compound; space group; case; theory; remark; result
quartz (silica); P3₂21; C–Sn defect pair (CSi–SnSi), C1-symmetric defect with net charge +1; RPBE at r2SCAN's lattice; -; ⟨d(C–O)⟩ over 3 O neighbors of the defect C 1.293 Å
m-HfO₂(001) on a-SiO₂; -; model's 2 O atoms bonded to two Si and one Hf in the amorphous SiO2 in a stack; PBEsol on HSE06 geometries; "atoms' shifts narrowly missed their lab check; one small model of the interface; includes this model's interface dipole"; "mean initial-state O 1s binding-energy shift (relative to the mean line inside the monoclinic HfO2) 1.11 eV; lowest initial-state O 1s binding-energy shift (relative to the mean line inside the monoclinic HfO2) 1.03 eV; highest initial-state O 1s binding-energy shift (relative to the mean line inside the monoclinic HfO2) 1.18 eV"